Calculated properties

When the etch step (*O)SiF3 + SF4(g) → *OSF3 + SiF4(g) (SF4 breaking the last Si-O back bond; once the site has reacted with 2 HF) on α-cristobalite SiO2(101) with 4.9 single silanols per nm² (1.63 nm² cell) is calculated with HSE06-D3(BJ)//r²SCAN+rVV10 with a ωB97M-V cluster correction (remark: not checked against measurements), the pre-reaction adsorption energy (negative = favorable) is -0.49 eV, the net energy change from isolated reactants to isolated products is 0.22 eV and the energy of the adsorbed products relative to the separated reactants is -0.05 eV.